{"formula": "LiMnF3", "sg": "R3c", "xc": "a switching path (energies and Berry phases in r²SCAN+U)", "ideal polarisation reversal field [MV/cm]": 13.8}
{"formula": "Bi12WMo3Te2O36", "sg": "P1", "xc": "a switching path (energies and Berry phases in r²SCAN)", "ideal polarisation reversal field [MV/cm]": 7.2}
{"formula": "FeAlO3", "sg": "R3c", "xc": "a switching path (energies and Berry phases in r²SCAN+U)", "ideal polarisation reversal field [MV/cm]": 34.8}
{"formula": "ordered Mg0.5Zn0.5O", "sg": "P3m1", "xc": "a switching path (energies and Berry phases in r²SCAN)", "ideal polarisation reversal field [MV/cm]": 16.5}